Formula & Space group & System & Method & 3rd-order/2nd-order force ratio in percent for thermal displacements with classical statistics & 4ph percentage of the scattering rate of heat-carrying modes & 100 × κ_C/(κ_P + κ_C) \\
\hline
LiErW₂O₈ & No. 13 & 300 K & r²SCAN & 14 & 10 & 26 \\
KBiSe2 & R-3m & at 300 K & r²SCAN+rVV10 & 23 & 10 & 12 \\